Q: What does r²SCAN give for the (010) face of triclinic Cu₃Mo₂O₉ (copper molybdenum oxide) (space group #2) (top layer O, then O and Mo, from the bulk band edges)?
A: The ionization energy is 8.0 eV.

Task: estimate the r²SCAN result for the (Mg_Ti–Nb_Ti) defect complex in anatase (TiO₂) (remark: the host may rearrange around Mg_Ti–Nb_Ti(+1)).
Answer: binding energy (positive if they attract) (Mg_Ti(0) + Nb_Ti(+1) → Mg_Ti–Nb_Ti(+1)) 0.16 eV

Task: estimate the r²SCAN result for the epsilon-AuSn₂ (010) surface (top layer Sn, then Au).
Answer: surface energy 0.7 J/m2

Task: estimate the r²SCAN result for orthorhombic VWO₄ (vanadium tungsten oxide) (space group #65).
Answer: sizes of spin moments (with spin-orbit coupling, V) 1.50 μB and net spin moment (with spin-orbit coupling) 2.17 μB per formula unit

Task: estimate the r2SCAN with HSE06 band edges result for In on Ga's site in In3GaN4 (space group Cm) (in equilibrium with the phases into which the crystal would decompose) (remark: Its formation energy is below zero at every Fermi level, so either the crystal takes up this defect in bulk, or a competing phase that would limit it isn't listed).
Answer: formation energy with Fermi level in mid gap -0.41 eV

Task: estimate the r2SCAN+U result for a substitutionally disordered alloy of V₀.₅Mn₀.₅O₂ (space group #62).
Answer: volume 10 Å³/atom

Task: estimate the r2SCAN+rVV10 with HSE06 band edges result for I vacancy in α-BeI2 (space group Ibam).
Answer: transition level above valence band (+1/0) 2.41 eV, transition level below conduction band (+1/0) 2.37 eV, transition level above valence band (0/-1) 3.37 eV and transition level below conduction band (0/-1) 1.41 eV

Task: estimate the r2SCAN with HSE06 band edges result for the C_O defect in orthorhombic-I ZrO₂ (space group #61) (site 8c at 0.0 0.02 0.74).
Answer: emission width at 300 K (electron capture at charge +4) 0.77 eV

Q: What does r²SCAN give for the Sn–Y antisite pair in orthorhombic intermetallic YSn₂ (space group #63) (charge: 0)?
A: The energy to exchange two nearby atoms is 2.44 eV.

Task: estimate the r2SCAN+rVV10 with HSE06 band edges result for the Zrᵢ defect in rhombohedral ZrS₂ (zirconium sulfide) (space group #166) (in the growth that favours it most) (remark: further charges may be stable; Its formation energy is below zero at every Fermi level, so either the crystal takes up this defect in bulk, or a competing phase that would limit it isn't listed).
Answer: formation energy with Fermi level at valence band top (charge +4) -6.88 eV

Task: estimate the r2SCAN with HSE06 band edges result for the Sᵢ defect in tetragonal Al₂S₃ (in the growth that favours it most) (remark: further charges may be stable).
Answer: formation energy with Fermi level at valence band top (charge 0) 2.41 eV, formation energy with Fermi level at valence band top (charge -1) 5.44 eV and formation energy with Fermi level at valence band top (charge -2) 7.12 eV

Task: estimate the r2SCAN+rVV10 with HSE06 band edges result for the Mg_La defect in monoclinic La4 N2 Se3 (space group #15) (site 8f at 0.16 0.42 0.57, in the growth that favours it most).
Answer: formation energy with Fermi level in mid gap 1.50 eV